DFT results

r2SCAN predicts that ZrCoRhIn (F-43m) has an average atomic basin volume of zirconium from Bader analysis of 13.3 Å3, an average atomic basin volume of cobalt from Bader analysis of 15.0 Å3, an average atomic basin volume of rhodium from Bader analysis of 20.3 Å3 and an average atomic basin volume of indium from Bader analysis of 16.9 Å3.
r2SCAN+U+rVV10 predicts that RbGeVI6 (P312) has a formation energy from the elements of -0.70 eV/atom.
r2SCAN gives Mg5Cu6Zn (Immm) an ε_2 at 3 eV excluding the intraband (Drude) term of 5.6 and an ε_2 at 5 eV excluding the intraband (Drude) term of 3.3.
r2SCAN predicts that Ni6Cu2Al (P42/mnm) has a volume of 10.9 A^3/atom.